crystal & space group & case & theory & remark & result \\
\hline
orthorhombic barium metatitanate & - & Ir_Ti, 12.5% Ir & M06-SX & - & calculated occupied-unoccupied gap 1.716 eV; net spin magnetisation per cell 1 μB; highest spin magnetic moment among all atomic sites 0.694 μB \\
As1 In7 P4 Sb2 & Cm & N_P (site 2 of 4), 1 in 12 & PBEsol & - & calculated occupied-unoccupied gap 0.000 eV \\
Sn8Ge2S9Se & P1 & neutral Se-on-S antisite (site 2 of 9), 40-atom cell & HSE06 & doubtful: the k-points may have missed a band edge, or a crossing of bands & calculated occupied-unoccupied gap 0.191 eV \\
As2 Ga5 In1 P4 & Pm & V_Ga^{×} (site 3 of 5), 24-atom cell & AM05 & - & calculated occupied-unoccupied gap 0.000 eV \\
Pb2 S1 Se5 Sn4 & P1 & - & PBEsol & - & calculated occupied-unoccupied gap 0.038 eV \\
rhombohedral perovskite lanthanum gallium oxide & - & Nd_La, 25% Nd & HSE06 & - & calculated occupied-unoccupied gap 5.168 eV; net spin magnetisation per cell 3 μB; highest spin magnetic moment among all atomic sites 2.829 μB \\
Br2 Cl2 Hf1 & P2/c & Se_Br, 1 in 12 & PBE0 & - & calculated occupied-unoccupied gap 2.407 eV; net spin magnetisation per cell 1 μB; highest spin magnetic moment among all atomic sites 0.581 μB \\
Cd2 Hg5 Te7 & I-4m2 & In_Hg (site 1 of 3), 1 in 10 & HSE06 & - & calculated occupied-unoccupied gap 0.000 eV \\
Bi2 Li4 Sr1 & R-3m & V_Bi^{×}, 49-atom cell & r²SCAN+rVV10 & - & calculated occupied-unoccupied gap 0.000 eV \\
Sn2GeSe3 & P3m1 & neutral Ge vacancy, 24-atom cell & HSE06 & - & calculated occupied-unoccupied gap 0.000 eV \\
Al3 As2 In1 P2 & P-4m2 & As_Al^{×} (next to 2 As and 2 P), 32-atom cell & sX-LDA & - & calculated occupied-unoccupied gap 0.000 eV \\
Mg2 Ni1 O4 & Imma & Pt_Ni, 1 in 4 & r²SCAN-L & - & calculated occupied-unoccupied gap 0.030 eV \\
Co1 Ga1 Mo1 & F-43m & W_Mo, 1 in 8 & optB88-vdW & - & calculated occupied-unoccupied gap 0.000 eV \\
MgC2 & P42/mnm & Ru substituting for Mg, 25% Ru & r²SCAN+rVV10 & doubtful: the moment doesn't fit the electron count, so bands are partly filled on this k-mesh & calculated occupied-unoccupied gap 0.000 eV \\
ZrVO4 & C2/m & neutral Zr vacancy, 36-atom cell & r²SCAN+rVV10 & - & calculated occupied-unoccupied gap 0.356 eV \\
In4Ga3Sb7 & Imm2 & Al substituting for In (site 1 of 4), 1 in 8 & r²SCAN & - & calculated occupied-unoccupied gap 0.159 eV \\